Task: estimate the HISS result for O interstitial defect in amorphous InGaZnO4, cooling rate = 270 K/ps (at a site where it rests at charge 0 as a peroxide ion, with O bonded to Ga at 1.98 Å, Ga at 2.12 Å, and O bonded to In at 2.09 Å, In at 2.22 Å, Fermi level at the conduction band minimum, against ½O2) (remark: a learned potential made the glass; not checked against measurements, and a related check on crystals missed; one site in one model).
Answer: formation energy of the defect in the 0 charge state 0.83 eV and formation energy of the defect in the -2 charge state -2.48 eV